Calculated properties

r2SCAN on HSE06 geometries gives the Lu_Hf-Lu_Hf associate in monoclinic HfO₂ (charge -1, spin 1/2, about C1 symmetry, nucleus: Lu with 7 O at 2.15 to 2.32 Å, part of the defect, 2.3 Å from the atom with the most spin) (remark: this charge is never the stable one; the isotropic part lacks core polarization) a Fermi contact hyperfine coupling of ¹⁷⁵Lu of -19.0 MHz and an anisotropic ¹⁷⁵Lu hyperfine constant b (A∥ = a + 2b) of 1.50 MHz.